Simulation summary

tetragonal pentamolybdenum trisilicide(112) surface was studied in r²SCAN, where its surface energy σ equals 2.55 J m-2.